compound  space group  case  theory  remark  result  expt.
orthorhombic InCuHfSe3  #63  -  DFT (PBEsol)  without LO-TO splitting  highest-frequency Γ mode without LO–TO splitting 213 cm⁻¹  -
L12 FePd3  #221  -  DFT-LDA  -  density of states within about 0.2 eV of the Fermi energy 1.163 states/eV per atom; Fermi velocity averaged over the Fermi surface 2.645 10⁵ m/s; spin polarisation near the Fermi level -54.98 %; highest spin moment of any atom 3.112 μ_B  ordered moment 2.86 μB (for Fe, ordered alloy, neutron diffraction)
Ti3Zn2Si  P4/mmm  -  HSEsol  without LO-TO splitting  highest-frequency Γ mode without LO–TO splitting 377 cm⁻¹  -
triclinic AgCuGa2SeSTe2  #1  -  hybrid DFT (HSE06)  -  theoretical density 5.527 g/cm3; ⟨dNN⟩ 2.445 Å; unit-cell edge length a 5.884 Å; cell parameter along the b axis 6.040 Å; c lattice constant 7.083 Å; Se–neighbour distance averaged over the 4 closest atoms 2.543 Å  -
trigonal ScKTe2  #164  cell parameters taken from ScAgTe2  B1WC  -  calculated minimum vertical band gap 1.828 eV  -
rhombohedral ordered Cd0.75Mg0.25S0.5Se0.5  #160  -  PET-OMat-S (machine-learned potential)  without LO-TO splitting  highest-frequency Γ mode without LO–TO splitting 344 cm⁻¹  -
Pt4Ge4Te3S  R3  -  DFT (PBEsol)  -  K0 130 GPa  -
tetragonal Rb5NaO2Te  #123  -  HISS  -  atomic volume 35.2 Å³ per atom  -